Compound  Space group  System  Method  Remark  Result
AgZn3InS5  No. 1  zinc-on-indium antisite, 1a position with (x, y, z) = (0.5, 0.74, 0.2)  r2SCAN with HSE06 band edges  further charges may be stable  (-1/0) thermodynamic transition level above the valence band edge 0.35 eV; (-1/0) thermodynamic transition level below the conduction band edge 2.05 eV
LaSeCl  Pnma  (100) surface, ending in Se over Cl  r2SCAN+rVV10  -  surface energy σ 0.67 J m⁻²
Tl2PdSe2  No. 55  (110) surface plane, outermost layer Tl, subsurface Se and Tl  r2SCAN+rVV10  -  electron work function 3.74 eV
Hf4NbC5  R-3m  -  DFT (r2SCAN)  -  calculated fundamental gap including spin–orbit effects 0.00 eV
HfGe  No. 225  (100) surface plane, outermost layer HfGe, subsurface HfGe  DFT (r2SCAN)  -  Hf surface-atom displacement along the outward normal, referenced to the slab center -0.14 angstrom; Ge surface-atom displacement along the outward normal, referenced to the slab center 0.17 angstrom
magnesium tin nitride (MgSnN2)  No. 122  nitrogen-on-tin antisite  r2SCAN with HSE06 band edges  -  (0/+1) thermodynamic transition level above the valence band edge 2.02 eV; (0/+1) thermodynamic transition level below the conduction band edge 0.16 eV
SrAs2O4  No. 5  (40-1) surface plane, outermost layer As, subsurface O, O, O, As, Sr, O and As, from the bulk band edges  r2SCAN+rVV10  -  CBM depth below vacuum 2.06 eV
CrB-type HfAl  -  (010) surface plane, outermost layer Al, subsurface Hf  DFT (r2SCAN)  -  Al surface-atom displacement along the outward normal, referenced to the slab center 0.04 angstrom
FeSbSe  No. 14  substitutional sulfur on the selenium site, in the growth limit that most favours this defect  r2SCAN with HSE06 band edges  -  charge-state 0 formation energy (EF at the VB maximum) 0.03 eV
hafnium zirconate (HfZrO4)  No. 7  complex of the oxygen self-interstitial and the oxygen self-interstitial, ordered alloy phase  DFT (r2SCAN)  O_i–O_i(-4) may not be converged  binding energy of the complex (energy released on pairing) for (O_i-O_i)′′′′ formed from O_i′′ + O_i′′ 0.63 eV
NiPt4  I4/m  (121) surface, ending in NiPt4 over NiPt4  DFT (r2SCAN)  -  electron work function 5.46 eV
perovskite CaNbO3  -  neutral calcium vacancy, μ_Ca at the Ca-rich limit  DFT (r2SCAN)  -  defect formation enthalpy ΔHf 2.01 eV
delafossite LaCuO2  R-3m  Cu vacancy  r2SCAN with HSE06 band edges  further charges may be stable  N_unpaired (q = 0) 1; N_unpaired (q = -1) 0.00
Sc6Se2S3  No. 12  (001) surface plane, outermost layer 3 Sc, subsurface 3 S  DFT (r2SCAN)  -  electron work function 4.05 eV
baddeleyite (zirconium oxide)  -  complex of substitutional germanium on the zirconium site and substitutional scandium on the zirconium site  hybrid DFT (HSE06)  -  metastable (-2/-1) thermodynamic transition level above the valence band edge 4.03 eV; metastable (-2/-1) thermodynamic transition level below the conduction band edge 1.18 eV; metastable (-3/-2) thermodynamic transition level above the valence band edge 3.68 eV; metastable (-3/-2) thermodynamic transition level below the conduction band edge 1.52 eV
antipolar orthorhombic hafnium dioxide  -  oxygen self-interstitial, in the growth limit that most favours this defect  r2SCAN with HSE06 band edges  -  midgap formation energy 1.86 eV